First-principles data

compound	symmetry	method	remark	mixing enthalpy with respect to R-3m NiAl₃ and R-3m NiIn₃ [meV atom⁻¹]
Ni2AlIn5	P2/m	PET-OMat-S (machine-learned potential)	doubtful: the cell and its end members may not have kept one structure	98.03